When a two-dimensional crystal of BiSbSeTe2 (Pm) (1-layer) is calculated with HSE06@PBE (remark: doubtful), the E_vac − E_CBM is 4.26 eV.